G0W0 from r²SCAN gives In(HF)(HF2)F2 (space group P-1) a calculated QP gap at the G0W0 level of 9.83 eV.

HSE06 gives Li2PbO2 (space group C2/c) a calculated band gap Eg of 3.1 eV.

r²SCAN+rVV10 gives PtSbSiS4Br3 (space group P-1) a formation enthalpy of -0.6 eV per atom.

r²SCAN predicts that Hg2ZnBeS4 (space group I-4) has an elastic shear modulus of 29 GPa and an E of 76 GPa.

r²SCAN gives Sr7O(AsO4)4(11-26) (space group R-3m) (remark: perhaps lowered by a distortion) a surface energy γ of 0.7 J/m2.

r²SCAN gives Zr6Pb3C4(0001) (space group R3m) a surface energy γ of 0.3 J/m2.

r²SCAN gives the (001) surface of CoPdPt2 (space group P4/mmm) a surface energy γ of 1.7 J/m2.

r²SCAN gives CaHf2N3 (space group Immm) a calculated band gap Eg of 0.0 eV.

r²SCANh gives TlAgZn7Be7S16 (space group Cm) a calculated band gap Eg of 1.8 eV.

HSE06 predicts that MgF2 (space group P2/m) has a calculated minimum vertical gap between the valence and conduction bands of 9.23 eV. As measured, MgF2 (P42/mnm) has an optical gap of 11.8 eV (single crystal, approximate one-photon absorption edge).

r²SCAN+rVV10 predicts that Ga2S3 (space group P63cm) has a formation enthalpy of -0.8 eV per atom. Experiment gives Ga2S3 (Cc) a formation enthalpy of -516.3 kJ/mol, or -1.07 eV/atom (298 K).

HSE06 predicts that Ca2LaGeS4Cl3 (space group Cmc21) has a calculated band gap Eg of 3.6 eV.

r²SCAN gives CaCd2ZnO4 (space group R-3m) a total magnetic moment per atom of 0.0 Bohr magnetons per atom.

HSE06 gives Hf2N2Te (space group C2/c) a calculated band gap Eg of 2.0 eV.

r²SCAN gives LiPd2Al(210) (space group Fm-3m) a work function of 3.9 eV.

r²SCAN+rVV10 predicts that Ba2BiInS5(021) (space group Cmc21) has a surface energy γ of 0.7 J/m2.

r²SCAN predicts that interstitial H (H_i) in NdPdGa (space group Pnma) (remark: 4f moments left out) has a binding energy for single-H insertion of 0.19 eV, a change in cell volume induced by one extra hydrogen atom of 3.0 Å³ and a change in the cell's net magnetic moment due to a single hydrogen interstitial of 0.00 Bohr magnetons.

r²SCAN+U gives NaLa2FeO6 (space group P21/c) a ρ of 6.00 g/cm³ and a ΔE vs. competing phases of 6 meV/atom.

r²SCAN predicts that Zr2SnO2 (space group I4/mmm) has an elastic shear modulus of 45 GPa and an E of 122 GPa.

r²SCAN gives Zn5InGaO8 (space group P2/m) an elastic shear modulus of 51 GPa and an E of 137 GPa.

r²SCAN gives AlN (space group Pbam) a total magnetic moment per atom of 0.0 Bohr magnetons per atom.

r²SCAN predicts that Eu6TeO12 (space group R-3) has a formation enthalpy of -2.8 eV per atom.

r²SCAN+rVV10 predicts that BiIn2Te4 (space group I4/m) has a compression modulus of 20 GPa.

r²SCAN predicts that CuMgZnAlS4(102) (space group I-4) has a surface energy γ of 0.7 J/m2.

r²SCAN+rVV10 predicts that ZnAlSbTe(010) (space group Pmn21) has an E_vac − E_VBM of 5.0 eV.

r²SCAN+U gives Y7GeW8O32 (space group P1) a formation enthalpy of -2.8 eV per atom.

r²SCAN, from the Fermi surface predicts that La2Ir3Al9 (space group Cmcm) has a mean plasma energy ħω_p of 2.95 eV.

DD-RSH-CAM with spin-orbit coupling predicts that MgWN2 (space group R3m) has a calculated difference between the lowest direct and fundamental band gaps (E_dir − Eg) in DD-RSH-CAM of 0.83 eV.

r²SCAN predicts that Co24OsPt23 (space group Cmmm) has a formation enthalpy of -0.1 eV per atom.

r²SCAN+rVV10 gives Rh2IrS4(100) (space group C2/m) a surface energy γ of 1.0 J/m2.

r²SCAN+rVV10 gives NiTe3 (space group P2/m) a ΔE vs. competing phases of 47 meV/atom and a DOS at EF of 0.49 per eV per atom.

r²SCAN gives a neutral O vacancy in Ag8Ir8O27 (space group R3m) (O-rich) an E_f of -0.2 eV.